Calculated properties

- orthorhombic molybdenum difluoride dioxide in Fmm2: perturbation theory for phonon-assisted absorption (PBEsol, moved to HSE06's band edges) phonon-assisted absorption coefficient just above the gap 906.4 per cm, phonon-assisted absorption coefficient 0.2 eV above the gap at 10 K 549.9 per cm
- GeSi2 in P-3m1: perturbation theory for phonon-assisted absorption (PBEsol, moved to HSE06's band edges) phonon-assisted absorption coefficient just above the gap 71.0 per cm, phonon-assisted absorption coefficient 0.2 eV above the gap at 10 K 29.2 per cm